Zn2SiO4 (amorphous), reaction Si-O + HF → Si-F + H-O of one molecule with one Si-O bond, at one 1.63 Å bond picked as typical, with the attacked Si bonded to 4 O, and the leaving O to 1 Si and 2 Zn at angles of 122° and 129° to the bond; PBE0-D3(BJ) on r²SCAN+rVV10 geometries (remark: a learned potential made the glass; a higher saddle may lie on the way); calculated E_LUMO − E_HOMO at Γ for the TS cell 4.79 eV
monoclinic HfO2 [P21/c], interstitial N, charge +3, C1 symmetry, local vibrational mode: the 2nd highest of 3, mainly a stretch of O-N; RPBE at r²SCAN's lattice (remark: its lab check passed, but had no case like this); mode frequency (harmonic) 1122 cm⁻¹
gas-phase dissociation Se(NEtMe)(OH)⁻ → Se(NEtMe) + OH⁻; ωB97M-V//ωB97X-D3(BJ) (remark: not checked against measurements); D(0 K) 1.10 eV
second intermediate in the aqueous cleavage of the Si-N bond of SiH(NH2)2-NHSiH3 (a cluster model of hydrogen-rich nitride or polysilazane) by water, 3 further explicit waters, in pure water, associative path; at this point: adduct; ωB97M-V/SMD//B3LYP-D4; Wiberg bond order (WBO) of the silicon–nitrogen bond to the leaving group 0.43; net atomic charge of the silicon centre from intrinsic atomic orbitals 1.52 e; IAO atomic charge on the departing N atom -0.95 e; Wiberg bond index of the newly formed Si–O bond 0.78
decomposition of the WF adsorbate to W and F adatoms on tungsten (110); r²SCAN+rVV10//rev-vdW-DF2 (remark: the same calculation in rev-vdW-DF2 missed its lab check); reaction barrier measured from the adsorbed reactant 1.06 eV
polar orthorhombic (Pca21) ZrO2 with In on 6.25% of the cation sites and Ta on 6.25% of the cation sites, stress-free, one quasi-random Zr28In2Ta2O64 cell, uniform polarization reversal with the polar and spacer layers swapping roles; DFT (LDA) (remark: not checked against measurements); energy difference between the reversed and initial states at fixed dopant positions 1.4 meV per formula unit; Ps = ΔP/2 along the c axis 56.3 μC/cm²
amorphous SiO2 surface bearing 4.1 OH groups per nm², full inhibitor layer of octylphosphonic acid (bound by OctPO3H2 + OH* → PC8H18O3* + H2O), 1.45 nm² cell, 4.1 molecules per nm²; r²SCAN+rVV10 (remark: one patch of a glass that a learned potential made; the slab has a lower form); ⟨d(O–Si)⟩ for bonds to the surface 1.67 Å; mean Bader charge of the largest adsorbed fragment of a molecule -0.85 e; Δμ per cell vs. the uninhibited surface (positive for positive end outward) 0.68 e Å
two-step thermal ALD of Ru on Ru(0001), with a ruthenocene dose followed by an O2 dose, doses: 10 Pa for 2 s then 100 Pa for 10 s, with 5 s purges; a mean-field microkinetic model on r²SCAN+rVV10//rev-vdW-DF2 (worse than guessing on published processes) (remark: this model missed its lab check; the model has no sink for the precursor's carbon, so any that stays limits growth); lower limit of the ALD temperature window (scanned from 50 to 400 °C) 350 °C